Calculations on CsIn2AsS2 (P-4m2) with HSE06 yield a calculated band-gap energy of 1.64 eV.

With HSE06, we obtain for Sr2BN2(N3) (C2/m) a calculated band-gap energy of 3.59 eV.

Calculations on La2MgSnO6 (R-3) with r2SCAN yield a calculated band-gap energy of 4.99 eV.

Calculations on TlAlSe2 (I4/mcm) with HSE06 yield a calculated band-gap energy of 1.07 eV.

With HSE06, we obtain for LuGeF7 (P2_1) a calculated band-gap energy of 8.28 eV.

With HSE06, we obtain for Ge(NH2)2 (Cmc2_1) a calculated band-gap energy of 1.76 eV.

With HSE06, we obtain for La4O4TeSe (P4/mmm) a calculated band-gap energy of 2.77 eV.

With optB88-vdW, we obtain for Ta2ReSe6 (Cm) a calculated band-gap energy of 0.00 eV.

With HSE06, we obtain for Rb2Sn2O3 (C2/c) a calculated band-gap energy of 1.74 eV.

With GW (G₀W₀@r2SCAN), we obtain for Lu2HgO2Cl4 (P-3m1) (start: r²SCAN) a calculated band-gap energy of 4.54 eV.

Calculations on Y2MgPt (Fm-3m) with r2SCAN yield a calculated band-gap energy of 0.00 eV.

Calculations on TlCrSe2 (R3m) with HSE06 yield a calculated band-gap energy of 0.00 eV.

With HSE06, we obtain for YP12I3 (P-1) a calculated band-gap energy of 1.05 eV.

With HSE06, we obtain for CaTiN2 (Pmmn) a calculated band-gap energy of 1.84 eV.

Calculations on BaAl2TeI6 (P1) with r2SCAN+rVV10 yield a calculated band-gap energy of 3.26 eV.

With HSE06, we obtain for GaAlGeO5 (C2/c) a calculated band-gap energy of 4.57 eV.

Calculations on Rb2W4O13 (Pbcm) with r2SCAN yield a calculated band-gap energy of 2.54 eV.

Calculations on Li2MgF4 (C2/m) with HSE06 yield a calculated band-gap energy of 9.38 eV.

Calculations on NaLi2VO4 (I-42m) with HSE06 yield a calculated band-gap energy of 5.42 eV.

With r2SCAN, we obtain for BaSmO(BO3) (P-6m2) (remark: 4f levels left out) a calculated band-gap energy of 3.96 eV.

With HSE06, we obtain for Zn2Si2O3(BO3)2 (P-4) a calculated band-gap energy of 5.47 eV.

With DD-RSH-CAM with spin-orbit coupling, we obtain for LiPbLaCl6 (P3) a calculated band-gap energy of 5.15 eV.

Calculations on K2CdGe2F12 (R3m) with HSE06 yield a calculated band-gap energy of 6.66 eV.

Calculations on SrPtN (P4/mmm) with r2SCAN yield a calculated band-gap energy of 0.00 eV.

With HSE06, we obtain for Ba4Sb2O (I4mm) a calculated band-gap energy of 1.20 eV.

With r2SCAN, we obtain for HgTl4P2 (R-3m) a calculated band-gap energy of 0.00 eV.

With r2SCAN+rVV10, we obtain for Cs2LiAlH6 (Fm-3m) a calculated band-gap energy of 2.71 eV.

With DD-r2SCANH with spin-orbit coupling, we obtain for NaSbBr2F2 (P-1) a calculated band-gap energy of 5.30 eV.

Calculations on LiSrAs (Pnma) with HSE06 yield a calculated band-gap energy of 1.69 eV.

With HSE06, we obtain for Si4O7S (R3m) a calculated band-gap energy of 6.14 eV.

Calculations on CuAl2SbSe2 (Cmc21) with HSE06 yield a calculated band-gap energy of 1.25 eV.

Calculations on CuHgSBr (Pmc2_1) with HSE06 yield a calculated band-gap energy of 1.81 eV.